Simulation summary

Sc8AsP3Se4 [R-3m] by SevenNet-0 (machine-learned potential) -> second-order elastic constant C44 40.92 GPa, maximum zone-centre vibrational frequency of the computational cell 300.8 cm-1, energy of mixing ΔE_mix (reference states: Sc2AsSe and Sc2PSe, both in space group R-3m) -0.400 meV atom⁻¹, Poisson's ratio from the Hill-averaged bulk and shear moduli 0.306, longitudinal wave velocity of the polycrystalline aggregate 5.485 km s⁻¹, polycrystalline transverse sound velocity 2.900 km s⁻¹
Fe4Co3Pd [I4_1/amd] by EAM (force field) -> second-order elastic constant C44 118.0 GPa, Poisson's ratio from the Hill-averaged bulk and shear moduli 0.343, longitudinal wave velocity of the polycrystalline aggregate 5.524 km s⁻¹, polycrystalline transverse sound velocity 2.700 km s⁻¹, Debye temperature from elastic constants 396.9 K
Hf2GeN [P63/mmc] by PET-MAD-S 1.6 (machine-learned potential) -> second-order elastic constant C44 154.7 GPa, Poisson's ratio from the Hill-averaged bulk and shear moduli 0.251, longitudinal wave velocity of the polycrystalline aggregate 5.229 km s⁻¹, polycrystalline transverse sound velocity 3.016 km s⁻¹, Debye temperature from elastic constants 400.9 K
VRhNi2 [P4/mmm] by PET-OMat-S (machine-learned potential) -> second-order elastic constant C44 147.9 GPa, Poisson's ratio from the Hill-averaged bulk and shear moduli 0.281, longitudinal wave velocity of the polycrystalline aggregate 6.222 km s⁻¹, polycrystalline transverse sound velocity 3.433 km s⁻¹, Debye temperature from elastic constants 496.3 K
Pd3B [P6_322] by PET-OMAD-S (machine-learned potential) -> second-order elastic constant C44 61.12 GPa, Poisson's ratio from the Hill-averaged bulk and shear moduli 0.376, longitudinal wave velocity of the polycrystalline aggregate 4.998 km s⁻¹, polycrystalline transverse sound velocity 2.230 km s⁻¹, Debye temperature from elastic constants 318.8 K
YTiF6 [Fm-3m] by PBEsol -> second-order elastic constant C44 11.91 GPa, largest local magnetic moment (spin contribution) 0.750 μ_B, Poisson's ratio from the Hill-averaged bulk and shear moduli 0.331
KRhF6 [R-3m] by SevenNet-l3i5 (machine-learned potential) -> second-order elastic constant C44 2.41 GPa, Poisson's ratio from the Hill-averaged bulk and shear moduli 0.402, longitudinal wave velocity of the polycrystalline aggregate 2.437 km s⁻¹, polycrystalline transverse sound velocity 0.985 km s⁻¹, Debye temperature from elastic constants 132.4 K
Sc2NiAl4Si2 [I4/mmm] by SevenNet-0 (machine-learned potential) -> second-order elastic constant C44 26.05 GPa, Poisson's ratio from the Hill-averaged bulk and shear moduli 0.374, longitudinal wave velocity of the polycrystalline aggregate 6.478 km s⁻¹, polycrystalline transverse sound velocity 2.905 km s⁻¹, Debye temperature from elastic constants 382.5 K
Ti4Nb4Ir [I4/mmm] by SevenNet-l3i5 (machine-learned potential) -> second-order elastic constant C44 20.70 GPa, Poisson's ratio from the Hill-averaged bulk and shear moduli 0.449, longitudinal wave velocity of the polycrystalline aggregate 4.816 km s⁻¹, polycrystalline transverse sound velocity 1.460 km s⁻¹, Debye temperature from elastic constants 192.5 K
Cu8In [I4/mmm] by PET-MAD-S 1.6 (machine-learned potential) -> second-order elastic constant C44 76.81 GPa, Poisson's ratio from the Hill-averaged bulk and shear moduli 0.324, longitudinal wave velocity of the polycrystalline aggregate 4.516 km s⁻¹, polycrystalline transverse sound velocity 2.305 km s⁻¹, Debye temperature from elastic constants 330.9 K
Ca2TeF2 [Fmmm] by PBEsol (remark: doubtful: it relaxed to a cell whose proportions differ from the given one's by over 8%) -> second-order elastic constant C44 24.38 GPa, Poisson's ratio from the Hill-averaged bulk and shear moduli 0.276, longitudinal wave velocity of the polycrystalline aggregate 4.850 km s⁻¹, polycrystalline transverse sound velocity 2.697 km s⁻¹, Debye temperature from elastic constants 334.8 K
MgPdAu6 [I4/mmm] by EAM (force field) -> second-order elastic constant C44 45.21 GPa, Poisson's ratio from the Hill-averaged bulk and shear moduli 0.409, longitudinal wave velocity of the polycrystalline aggregate 3.382 km s⁻¹, polycrystalline transverse sound velocity 1.326 km s⁻¹, Debye temperature from elastic constants 173.9 K